DFT (r2SCAN) gives Rh4Sn3Bi (Pm) a mean Bader basin volume V_Bader of Rh of 19.1 Å3, a mean Bader basin volume V_Bader of Sn of 18.5 Å3 and a mean Bader basin volume V_Bader of Bi of 21.5 Å3.
DFT (r2SCAN) predicts that Pd4AgGa (Cmmm) has a mean Bader basin volume V_Bader of Pd of 16.0 Å3, a mean Bader basin volume V_Bader of Ag of 14.5 Å3 and a mean Bader basin volume V_Bader of Ga of 12.1 Å3.
DFT (r2SCAN) predicts that Au5In2 (C2/c) has a mean Bader basin volume V_Bader of Au of 19.9 Å3 and a mean Bader basin volume V_Bader of In of 15.9 Å3.
DFT (r2SCAN) gives Sc3IrIn3Ge2 (P-62m) a mean Bader basin volume V_Bader of Sc of 12.5 Å3, a mean Bader basin volume V_Bader of Ir of 25.6 Å3, a mean Bader basin volume V_Bader of In of 20.4 Å3 and a mean Bader basin volume V_Bader of Ge of 27.7 Å3.
DFT (r2SCAN) predicts that tetragonal KBH4 has a mean Bader basin volume V_Bader of K of 20.9 Å3, a mean Bader basin volume V_Bader of B of 4.2 Å3 and a mean Bader basin volume V_Bader of H of 11.6 Å3.
r²SCAN+rVV10 predicts that C17H17FO2 (P-1) has a mean Bader basin volume V_Bader of C of 9.2 Å3, a mean Bader basin volume V_Bader of H of 6.5 Å3, a mean Bader basin volume V_Bader of O of 18.4 Å3 and a mean Bader basin volume V_Bader of F of 15.0 Å3.
DFT (r2SCAN) gives Mg4NiAg (P4/mmm) a mean Bader basin volume V_Bader of Mg of 8.4 Å3, a mean Bader basin volume V_Bader of Ni of 37.0 Å3 and a mean Bader basin volume V_Bader of Ag of 36.6 Å3.
DFT (r2SCAN) predicts that Eu3Rh2B2N3 (I4/mmm) has a mean Bader basin volume V_Bader of Eu of 16.9 Å3, a mean Bader basin volume V_Bader of Rh of 16.1 Å3, a mean Bader basin volume V_Bader of B of 5.3 Å3 and a mean Bader basin volume V_Bader of N of 15.8 Å3.